DFT results

Compound  Method  Remark  Result
amorphous Si59Y29Sc12 oxide  a learned potential  -  mass density 3.315 g cm⁻³; atomic number density 73.000 atoms/nm³; average cation coordination 4.932
non-crystalline Nb0.58La0.42O2.08  r2SCAN+rVV10  a learned potential made the glass  mass density 5.26 g cm⁻³
non-crystalline Te0.82Ge0.18  r2SCAN+rVV10  a learned potential made the glass  mass density 5.47 g cm⁻³
a-Co0.71P0.21Mo0.08  DFT (r2SCAN)  a learned potential made the glass  mass density 8.286 g cm⁻³; mean coordination 12.04; average bond length 2.506 angstrom; ΔE_form -0.102 eV/atom
non-crystalline Se0.68Sb0.18Ge0.14  r2SCAN+rVV10  a learned potential made the glass  mass density 4.706 g cm⁻³; Young's modulus E 17.812 GPa; mean coordination 2.510; average bond length 2.492 angstrom; ΔE_form -0.162 eV/atom
non-crystalline aluminum magnesium oxynitride (Al0.54Mg0.46O0.788N0.322)  r2SCAN+rVV10  a learned potential made the glass  mass density 2.957 g cm⁻³; Young's modulus E 155.402 GPa; average cation CN 4.326; average bond length 1.935 angstrom; ΔE_form -2.473 eV/atom
non-crystalline silicon strontium oxynitride (Si0.91Sr0.09O1.342N0.379)  r2SCAN+rVV10  a learned potential made the glass  mass density 2.730 g cm⁻³; Young's modulus E 103.923 GPa; average cation CN 4.270; average bond length 1.809 angstrom; ΔE_form -2.522 eV/atom
non-crystalline Te0.8Se0.15As0.05  r2SCAN+rVV10  a learned potential made the glass  mass density 5.55 g cm⁻³